First-principles data

non-crystalline InGaZnO4, O atom (neighbours Ga at 1.98 Å (which has 5 O), Zn at 2.01 Å (3 O), In at 2.23 Å (6 O), In at 2.23 Å (6 O); 3.23 Å from the defect) at an O vacancy (charge +1; the missing O was bonded to 1 Ga and 3 Zn; nearest metals Zn at 1.8 Å, Zn at 1.9 Å, Zn at 2.6 Å, Ga at 3.0 Å and In at 3.4 Å) by LAK on r2SCAN geometries (remark: a learned potential made the glass; this form is never the stable one in HSE06) => s-orbital spin population in the atom's PAW sphere 0.002 electrons, p spin population ρp inside the atom's PAW sphere 0.035 electrons
bare alpha-Al2O3(0001), etch step (*Cl)2(*O)3AlCl → the surface without it + AlCl3(g) (AlCl3 leaving; once the site has reacted with 3 HCl), 1.37 nm² supercell by HSE06-D3(BJ)//r2SCAN+rVV10 (remark: not checked against measurements) => net reaction energy after product desorption 6.13 eV
zinc-blende GaAs (F-43m), Mg on Ga's site, charge -1, no free-carrier scattering, 1e20 defects/cm³ by r2SCAN + T-matrix and Boltzmann transport (remark: this method missed its lab check on dopants that give free carriers; the defect's scattering is probably a little low) => phonon thermal conductivity at room temperature with mean free paths limited to 20 nm by boundary scattering 6.31 W m-1 K-1, phonon thermal conductivity at room temperature with mean free paths limited to 100 nm by boundary scattering 13.1 W m-1 K-1, phonon thermal conductivity at room temperature with mean free paths limited to 1000 nm by boundary scattering 22.8 W m-1 K-1
isolated neutral Fe–Nb diatomic system, projectile: Nb, target: Fe at rest, energy: lab frame, scattering: classical, potential: repulsive part, state: lowest found by scalar-relativistic r2SCAN (remark: not checked against measurements) => nuclear contribution to the stopping cross section at 266 eV 437 eV Å², nuclear contribution to the stopping cross section at 799 eV 865 eV Å², nuclear contribution to the stopping cross section at 2664 eV 1680 eV Å², nuclear contribution to the stopping cross section at 7991 eV 2650 eV Å²
gas-phase protolysis Rh(C2H4)2(acac) + HCOOH → Rh(C2H4)2(HCOO) + Hacac, Hacac: acetylacetone (enol), acac: acetylacetonate by ωB97M-V//ωB97X-D3(BJ) (remark: this method missed its lab check on activation energies; the saddle lies below the separated products) => enthalpic barrier at 298 K from infinitely separated reactants along the singlet reaction path -7.5 kJ mol⁻¹
hydrogenated amorphous silicon, with 10% H (modelled as H12Si108), reaction Si-H + H2 → Si-H + H2 of one molecule with one Si-H bond, at one 1.5 Å bond picked for a low transition state, with the attacked Si bonded to 1 H and 3 Si, and the leaving H to 1 Si by r2SCAN on r2SCAN+rVV10 geometries (remark: barely checked against measurements; a learned potential made the glass; other bonds change too; probably about 0.2 eV too low, to judge by coupled cluster on molecules; the highest of 2 saddles; a higher saddle may lie on the way) => reaction barrier measured from the molecule's most stable state beside the bond 0.73 eV
diamond cubic silicon (No. 227), Al-Au pair (Al(Si)–Au(Si)), total magnetic moment 2 μB for q = 0 and 1 μB for q = -1 by DD-r2SCAN + one-dimensional multiphonon theory with HSE06 coupling (remark: the spin is unsure; from an extrapolated curve; other routes probably dominate; such values missed their lab check badly, and real capture can be far faster) => σn (direct multiphonon, 300 K, q = 0) 2.2e-21 cm², hole capture cross-section σp at room temperature via direct multiphonon emission, defect charge q = -1 before capture 8.6e-19 cm²
N on O's site in amorphous In-Ga oxide (In:Ga = 2:1), at an O site originally bonded to Ga at 1.90 Å, In at 2.14 Å, In at 2.20 Å, In at 2.43 Å, Fermi level at the conduction band minimum, against ½N2 and ½O2 by DFT-HSE06 (remark: a learned potential made the glass; not checked against measurements, and a related check on crystals missed; one site in one model) => defect formation energy E^f[X^q] for q = +1 5.39 eV, defect formation energy E^f[X^q] for q = -1 4.23 eV
amorphous HfO2 surface bearing 6.7 OH groups per nm², reaction O-H* + Ru(EtCp)(NC4H4) → O-Ru(EtCp)* + pyrrole (Ru(EtCp)(NC4H4) = (ethylcyclopentadienyl)(pyrrolyl)ruthenium), surface cell area 1.19 nm² by r2SCAN+rVV10 (remark: not checked against measurements; one patch of a glass that a learned potential made) => E(adsorbed products) − E(separated reactants) -0.24 eV, ΔEr for non-interacting reactants going to non-interacting products 0.43 eV, reaction energy from the separated reactants to the separated products, with the surface annealed 0.24 eV, product desorption energy 0.67 eV
Hf(OMe)4 adsorbed on α-cristobalite SiO2(101) with 4.9 single silanols per nm², coverage 0.61 per nm², intact by r2SCAN+rVV10 (remark: this method missed its lab check; counts from the monomer, though the vapour can be largely dimers) => adsorption energy, negative when adsorption is favourable -1.65 eV
elementary step WOI3* + * → WOI2* + I* on tetragonal WSi2(112) with Si termination by r2SCAN+rVV10//rev-vdW-DF2 (remark: this method puts whole depositions too far uphill; the surface itself rearranges) => reaction energy for separately adsorbed reactants and products -0.64 eV
gaseous GaMe3(PH3), name: trimethyl(phosphine)gallium by r2SCAN-D4//ωB97X-D3(BJ) (remark: not checked against measurements; the ion is at best metastable) => anion vertical detachment energy 1.01 eV